DFT results

| Crystal | Symmetry | System | Method | Remark | Result |
|---|---|---|---|---|---|
| strontium aluminum niobate | Fm-3m | lanthanum substitutional on strontium | r2SCAN with HSE06 band edges | further charges may be stable | ZPL energy for hole capture by the 0 charge state 3.95 eV; Franck-Condon shift dFC for capture of a hole by a center of charge 0 0.86 eV; ⟨ħω⟩ (h⁺ capture, initial q = 0) 86 meV; classical NMP hole-capture barrier (initial charge state 0) 2.81 eV; luminescence band maximum for radiative capture of a hole by the defect with charge 0 3.10 eV; emission bandwidth at 300 K for hole capture by a center of charge 0 0.66 eV |
| ZrOS | P213 | Zr vacancy | r2SCAN with HSE06 band edges | - | no-phonon line energy for electron trapping by the defect in charge state -3 1.81 eV; relaxation energy for electron capture in charge state -3 0.59 eV; mean phonon energy Eph for capture of an electron by the -3 charge state 39 meV; lower-bound estimate of the Huang–Rhys parameter S for electron trapping in charge state -3 15.1; configuration-coordinate crossing-point barrier for electron capture by the -3 charge state 0.63 eV; emission maximum assuming radiative electron capture by a center of charge -3 1.22 eV |
| Li5TaO5 | C2/m | Ta vacancy | r2SCAN with HSE06 band edges | further charges may be stable | ZPL energy for hole capture by the -3 charge state 2.73 eV; Franck-Condon shift dFC for capture of a hole by a center of charge -3 1.06 eV; ⟨ħω⟩ (h⁺ capture, initial q = -3) 63 meV; lower bound on the Huang–Rhys factor S for hole capture in charge state -3 16.8; classical NMP hole-capture barrier (initial charge state -3) 0.66 eV; luminescence band maximum for radiative capture of a hole by the defect with charge -3 1.67 eV |
| scheelite-type calcium molybdenum oxide | - | nitrogen substitutional on oxygen | HSE | further charges may be stable | no-phonon line energy for electron trapping by the defect in charge state 0 2.86 eV; relaxation energy for electron capture in charge state 0 1.17 eV; mean phonon energy Eph for capture of an electron by the 0 charge state 78 meV; lower-bound estimate of the Huang–Rhys parameter S for electron trapping in charge state 0 15.0; configuration-coordinate crossing-point barrier for electron capture by the 0 charge state 0.61 eV; emission maximum assuming radiative electron capture by a center of charge 0 1.69 eV |